Formula	Symmetry	System	Functional	Surface energy σ [J/m²]
Nb2CN	R-3m	(11-20) surface, 4.7 Å film	PBE	2.71
(110)-oriented D03 AlFe3 surface	-	6.1-Å-thick slab	PBE	2.14